r2SCAN predicts that Pd4Lu3 (space group No. 148) has a DOS at the Fermi level of 0.36 per eV per atom.
r2SCAN gives PtHoGe (space group No. 62) a shortest Pt–Ge distance of 2.53 Å and a shortest Ho–Pt distance of 2.98 Å.
r2SCAN predicts that RuCuF7 (space group No. 74) has a rigidity modulus of 12.6 GPa, a tensile modulus of 31.1 GPa, a Poisson ratio of 0.23, a volumetric mass density of 3.72 g/cm³, an incompressibility K of 9.8 GPa and a universal anisotropy of 5.4.
r2SCAN gives InZrY2C (space group No. 123) a 5p orbital population per In atom (occupied states) of 2.6, a DOS-weighted average of E − E_F over occupied In 5p states of -1.71 eV, a 2p orbital population per C atom (occupied states) of 3.3 and a DOS-weighted average of E − E_F over occupied C 2p states of -2.63 eV.
r2SCAN predicts that PtYSi (space group No. 109) has an E_f of -1.28 eV/atom.
r2SCAN predicts that BiY6As2P3 (space group No. 12) has a DOS-weighted average of E − E_F over occupied As 4s states of -10.33 eV, a 4p orbital population per As atom (occupied states) of 4.0, a DOS-weighted average of E − E_F over occupied As 4p states of -2.22 eV, a 3p orbital population per P atom (occupied states) of 4.0 and a DOS-weighted average of E − E_F over occupied P 3p states of -2.51 eV.
r2SCAN predicts that Ca2IrPdSn4 (space group Amm2) has a V/N of 22.7 Å³ per atom.
r2SCAN predicts that Pt5Rh6V (space group No. 65) has an interband part of Im ε(ω) at a photon energy of 3 eV of 15 and an interband part of Im ε(ω) at a photon energy of 5 eV of 4.9.